a-InGaZnO (In:Ga:Zn = 1:4:1), O atom (of a hydroxyl; neighbours Ga at 1.94 Å (which has 5 O), Ga at 1.95 Å (5 O); H at 0.969 Å; 0.97 Å from the defect) at interstitial H (charge +1; as a hydroxyl; nearest metals Ga at 2.5 Å, Ga at 2.6 Å, Ga at 2.6 Å, Ga at 3.1 Å and Ga at 3.2 Å), 1 eV broadening, energy scale calibrated to ZnO's measured peak by r²SCAN with a full core hole (remark: not checked against measurements; a learned potential made the glass) → O K-edge XAS peak cross-section (1st of 3 peaks) 1.39 Mb, O K-edge XAS peak cross-section (peak 2 of 3) 0.87 Mb, σ_peak (O K-edge XAS, peak 3 of 3) 0.64 Mb
amorphous InGaZnO4 cooled from the melt at 3 K/ps, O atom (neighbours Ga at 1.90 Å (which has 4 O), Ga at 1.98 Å (5 O), In at 2.20 Å (5 O), In at 2.23 Å (5 O); 2.24 Å from the defect) at an O vacancy (charge +2; the missing O was bonded to 3 In; nearest metals In at 1.9 Å, In at 2.3 Å, In at 2.3 Å, Ga at 3.0 Å and Ga at 3.5 Å), 1 eV broadening, energy scale calibrated to ZnO's measured peak by LAK with a full core hole on r²SCAN geometries (remark: not checked against measurements; a learned potential made the glass) → O K-edge XAS peak cross-section (1st of 2 peaks) 1.14 Mb, O K-edge XAS peak cross-section (peak 2 of 2) 0.88 Mb
amorphous In-Ga-O with In:Ga = 1:5, O atom (neighbours Ga at 1.93 Å (which has 6 O), In at 2.04 Å (6 O), In at 2.13 Å (5 O)), defect-free, quenched sample 7, 1 eV broadening, energy scale calibrated to ZnO's measured peak by r²SCAN with half a core hole (remark: not checked against measurements; a learned potential made the glass) → O K-edge XAS peak cross-section (1st of 3 peaks) 0.68 Mb, O K-edge XAS peak cross-section (peak 2 of 3) 0.82 Mb, σ_peak (O K-edge XAS, peak 3 of 3) 1.20 Mb
a-InGaZnO (In:Ga:Zn = 2:3:1), O atom (neighbours Ga at 1.83 Å (which has 4 O), In at 2.07 Å (6 O), In at 2.19 Å (5 O)), defect-free, quenched sample 6, 1 eV broadening, energy scale calibrated to ZnO's measured peak by LAK with a full core hole on r²SCAN geometries (remark: not checked against measurements; a learned potential made the glass) → O K-edge XAS peak cross-section (1st of 4 peaks) 1.01 Mb, O K-edge XAS peak cross-section (peak 2 of 4) 0.68 Mb, σ_peak (O K-edge XAS, peak 3 of 4) 0.52 Mb, maximum cross-section of the 4th of 4 peaks in the O K-edge absorption spectrum 0.49 Mb
amorphous Ga-Zn oxide (Ga:Zn = 1:1), O atom (neighbours Ga at 1.83 Å (which has 4 O), Ga at 1.86 Å (4 O), Zn at 1.94 Å (4 O)), defect-free, quenched sample 4, 1 eV broadening, energy scale calibrated to ZnO's measured peak by LAK with a full core hole on r²SCAN geometries (remark: not checked against measurements; a learned potential made the glass) → O K-edge XAS peak cross-section (1st of 3 peaks) 1.00 Mb, O K-edge XAS peak cross-section (peak 2 of 3) 1.06 Mb, σ_peak (O K-edge XAS, peak 3 of 3) 0.39 Mb
amorphous In-Zn-O with In:Zn = 1:5, O atom (neighbours Zn at 1.94 Å (which has 4 O), Zn at 1.96 Å (4 O), Zn at 2.00 Å (4 O), In at 2.20 Å (6 O)), defect-free, quenched sample 1, 1 eV broadening, energy scale calibrated to ZnO's measured peak by r²SCAN with half a core hole (remark: not checked against measurements; a learned potential made the glass) → O K-edge XAS peak cross-section (1st of 3 peaks) 1.20 Mb, O K-edge XAS peak cross-section (peak 2 of 3) 1.00 Mb, σ_peak (O K-edge XAS, peak 3 of 3) 0.41 Mb
amorphous Ga-Zn-O with Ga:Zn = 1:2, O atom (of a hydroxyl; neighbours Ga at 1.90 Å (which has 4 O), Ga at 2.24 Å (5 O), Zn at 2.28 Å (4 O); H at 0.979 Å; 0.98 Å from the defect) at interstitial H (charge +1; as a hydroxyl; nearest metals Ga at 2.4 Å, Zn at 2.5 Å, Zn at 2.5 Å, Zn at 2.7 Å and Zn at 2.7 Å), 1 eV broadening, energy scale calibrated to ZnO's measured peak by r²SCAN with half a core hole (remark: not checked against measurements; a learned potential made the glass; includes a lasting rearrangement of the glass) → O K-edge peak absorption cross section (single peak) 1.73 Mb
amorphous In-Zn-O with In:Zn = 1:2, O atom (neighbours Zn at 1.93 Å (which has 4 O), Zn at 1.94 Å (4 O), Zn at 2.01 Å (5 O), Zn at 2.46 Å (4 O)), defect-free, quenched sample 7, rearranged to a lower form, 1 eV broadening, energy scale calibrated to ZnO's measured peak by LAK with a full core hole on r²SCAN geometries (remark: not checked against measurements; a learned potential made the glass) → O K-edge XAS peak cross-section (1st of 2 peaks) 1.05 Mb, O K-edge XAS peak cross-section (peak 2 of 2) 0.56 Mb
amorphous Ga-Zn-O with Ga:Zn = 1:5, O atom (neighbours Ga at 1.77 Å (which has 3 O), Zn at 1.96 Å (4 O), Zn at 2.02 Å (4 O); 1.86 Å from the defect) at an O vacancy (charge +2; the missing O was bonded to 1 Ga and 2 Zn; nearest metals Zn at 2.0 Å, Ga at 2.0 Å, Zn at 2.5 Å, Zn at 3.2 Å and Ga at 3.2 Å), 1 eV broadening, energy scale calibrated to ZnO's measured peak by LAK with a full core hole on r²SCAN geometries (remark: not checked against measurements; a learned potential made the glass) → O K-edge XAS peak cross-section (1st of 5 peaks) 0.79 Mb, O K-edge XAS peak cross-section (peak 2 of 5) 0.75 Mb, σ_peak (O K-edge XAS, peak 3 of 5) 0.89 Mb, maximum cross-section of the 4th of 5 peaks in the O K-edge absorption spectrum 0.43 Mb, maximum cross-section of the 5th of 5 peaks in the O K-edge absorption spectrum 0.55 Mb
amorphous Ga-Zn-O with Ga:Zn = 5:1, O atom (neighbours Ga at 1.85 Å (which has 4 O), Ga at 1.92 Å (4 O), Ga at 1.97 Å (4 O); 1.42 Å from the defect) at an O vacancy (charge +2; the missing O was bonded to 3 Ga; nearest metals Ga at 2.0 Å, Ga at 2.2 Å, Ga at 2.2 Å, Ga at 3.1 Å and Ga at 3.6 Å), 1 eV broadening, energy scale calibrated to ZnO's measured peak by LAK with a full core hole on r²SCAN geometries (remark: not checked against measurements; a learned potential made the glass) → O K-edge XAS peak cross-section (1st of 3 peaks) 1.13 Mb, O K-edge XAS peak cross-section (peak 2 of 3) 0.65 Mb, σ_peak (O K-edge XAS, peak 3 of 3) 0.52 Mb